Computed values

Q: What does r2SCAN give for the scandium indium oxide ScInO3 [Cm]?
A: The enthalpy of formation is -2.76 eV/atom.

Q: What does PBE give for Ag6ZnIn [P4/mmm]?
A: The average volume per atom is 18.0 Å^3/atom.